crystal & symmetry & case & method & computed minimum vertical band gap [eV] \\
\hline
Sc₂CuAlO₅ & P3m1, No. 156 & - & evGW0@r2SCAN & 1.454 \\
AgCd₂AlS₄ & I-42m, No. 121 & - & DFT-r2SCAN & 1.844 \\
Sc₃GaAl₄N₈ & Cm, No. 8 & - & DFT-HSE06 & 4.511 \\
S & C2/c, No. 15 & at 8 gigapascals & PBEsol0 & 3.522 \\